Simulation summary

Within r2SCAN meta-GGA, a Ga atom (bonded to 4 O; 3.48 Å from the defect) at an O vacancy (charge +2; the missing O was bonded to 3 In; nearest metals In at 2.1 Å, In at 2.2 Å, In at 2.2 Å, Zn at 3.0 Å and In at 3.2 Å) in amorphous InGaZnO4 (remark: not checked against measurements; a learned potential made the glass; without the cell's charged background, about 0.2 eV higher per unit of positive charge; with the core hole its sign may differ) is found to have an initial-state Ga 1s core-level binding energy shift relative to the Ga average in the defect-free film of -0.09 eV and a Ga 1s binding energy shift in the initial-state approximation, relative to the same atom without the defect of -0.13 eV.